HSE06 predicts that Na on Zn's site next to a vacancy of Zn in wurtzite ZnO (P63mc) (remark: a level of Na_Zn may be missing) has a complex binding energy for Fermi energy at mid-gap (positive if bound) of -0.21 eV and a complex binding energy for Fermi energy at the conduction band edge (positive if bound) of -0.77 eV.
r2SCAN with HSE06 band edges gives F_S in KTaS5 (P2_1/c) (crystallographic site 4e at (0.45, 0.08, 0.05), synthesis conditions most favoring the defect) a formation energy in the +1 charge state with the Fermi level at the valence band maximum of 0.09 eV, a formation energy in the 0 charge state with the Fermi level at the valence band maximum of 1.35 eV and a formation energy in the -1 charge state with the Fermi level at the valence band maximum of 2.73 eV.
HSE06 gives the (110) face of alpha-praseodymium metaborate (top layer O, then O and B, from the bulk band edges) (remark: 4f levels left out) an ionization potential (IP) of 8.76 eV.
HSE06 gives Mg on Ga's site next to Si on Ga's site in zinc-blende GaAs (F-43m) a complex binding energy for Fermi energy at the valence band edge (positive if bound) of 0.32 eV, a complex binding energy for Fermi energy at mid-gap (positive if bound) of 0.32 eV, a complex binding energy for Fermi energy at the conduction band edge (positive if bound) of 0.32 eV and a complex binding energy for neutral pair from neutral constituents (positive if bound) of 1.67 eV.
r2SCAN with HSE06 band edges predicts that Cl on O's site in Sr3GeO5 (P4/ncc) (site 4c at 0.25 0.25 0.21, in the growth that favours it most) has a formation energy in the +1 charge state with the Fermi level at the valence band maximum of -2.50 eV and a formation energy in the -1 charge state with the Fermi level at the valence band maximum of 5.73 eV.
HSE06 gives Hf on La's site next to a vacancy of La in hexagonal La2O3 (P-3m1) (remark: Hf_La–v_La(-4) may not be converged) a net spin moment at charge -4 of 0 μ_B.
r2SCAN gives neutral V_Pd in Sr4PdTl3 (P4/mmm) (Pd-rich) a formation energy of the unrelaxed defect of 1.00 eV and a change in net magnetic moment of 0.0 μ_B.
HSE06 predicts that migration of the Ga_Si–V_Si pair in silicon carbide (4H, q=-2, unpaired electrons: 3) (remark: The lowest form has the vacancy as far from the guest as the definition allows, so they may repel, and be kept together only by the definition; At the lowest form or the saddle a carrier is only weakly bound, and spreads over much of the supercell; If the spin changes on the way, to 1 unpaired electrons, the barrier in r2SCAN could be as low as 3.64 eV; If the spin changes on the way, to 1 unpaired electrons, the barrier in HSE06 could be as low as 3.52 eV; this method missed its lab check) has a diffusion barrier in the (0 0 1) plane of 3.78 eV.